crystal, symmetry, case, method, remark, result
O8Ti3Zr, "C2/m, #12", "biaxial ε_∥ = -2%, (001) plane", GFN1-xTB (tight binding), -, computed smallest valence-to-conduction band gap at the same k-point 1.505 eV
Ti5Si3C, P63/mcm, +1.5% biaxial strain in the (0001) plane, PBEsol, -, strain perpendicular to the (0001) plane -0.765 %
GaInSeTe, "R3m, #160", "biaxial ε_∥ = -3%, (0001) plane", PBE+D3(BJ), -, volume per atom 28.4 A^3/atom
BaO6SrZr2, "Cmcm, #63", "biaxial ε_∥ = +1.6%, (001) plane", PBE, -, computed band gap 3.36 eV
BaGe2O6Pb, "P4/mmm, #123", -, PBE, doubtful, DOS near E_F (about ±0.2 eV) 0.032 states/eV per atom
In3GaSe4, Pm, -, PBE+D3(BJ), -, computed smallest valence-to-conduction band gap at the same k-point 0.292 eV
ZrPtSe4, P-3m1, -, PBE+D3(BJ), -, density 7.495 g/cm3; avg. NN distance r_NN 2.601 Å; unit-cell edge length a 3.729 Å; unit cell dimension c 11.08 Å; Zr-site bond length averaged over the 6 nearest neighbours 2.688 Å
S2SeSn4Te, "Pm, #6", "biaxial ε_∥ = -0.5%, (001) plane", LDA, -, elastic strain energy 0.355 meV per atom; average in-plane stress (tensile positive) -0.448 GPa
D023 hafnium trialuminide, -, +2% [001] uniaxial strain, PET-OMat-S (machine-learned potential), -, volume per atom 17.3 A^3/atom
aluminum phosphide, "P-6m2, #187", -, GFN1-xTB (tight binding), -, volume per atom 18.2 A^3/atom
CdLi2P2Zn, "R3m, #160", "biaxial ε_∥ = +2%, (0001) plane", PBEsol, doubtful, low-frequency dielectric constant 18.6
Sb2SeTe2, -, "sheet, uniaxial strain of -0.75% parallel to the shortest primitive vector", r2SCAN, -, direction-averaged hole mass m_h (harmonic mean) 0.283 m₀; elastic strain energy 0.339 meV per atom; uniaxial stress (tension positive) -0.465 N/m
BiFe2O6Sn, "R3, #146", -, PBE+U, -, net magnetization 0.10 Bohr magnetons per atom
HfPtS4, "C2/m, #12", -, PBE+D3(BJ), -, Hf-site bond length averaged over the 6 nearest neighbours 2.531 Å
Br3CsHg, "P63/mmc, #194", -, r2SCAN, doubtful: it includes the strain energy of another functional's geometry, energy difference ΔE with respect to the Pm-3m phase -1.35 meV per atom
AuCu6, R-3m, -0.5% uniaxial strain along [0001], EAM (force field), -, elastic strain energy 0.168 meV per atom; σ_uniaxial (tensile > 0) -0.841 GPa